compound; space group; theory; magnetization M [μB/atom]
O8 P2 Pb1 Sr2; No. 160; r2SCAN+rVV10; 0.00